Simulation summary

Sc2Zr2O7 in Amm2, (010) surface | r2SCAN | surface energy γ 1.05 J/m2
LaVS4 in P-1 | r²SCAN+rVV10 (remark: the magnetic order is undecided) | net spin moment 0.22 μB/atom
BiSc₂Se₅ in C2/m | r²SCAN+rVV10 | computed Eg 0.78 eV
Nb6Mn6BeSi3As2 in P-6 | r2SCAN | ρ 7.17 g/cm³ | signed distance to the hull of all other phases (positive above) -5 meV atom⁻¹ | atomization energy per atom 5.06 eV atom⁻¹ | N(EF) 0.57 per eV per atom